Calculated properties

Formula; Space group; System; Functional; Mean voltage for removing all the Li, by HSE06 [V]
MnLiSiO₄; P2₁2₁2₁, orthorhombic; element: Li; HSE06; 4.63